DFT results

Crystal, Symmetry, Method, Calculated band-gap energy [eV]
LiAsP2O7, C2, HSE, 5.38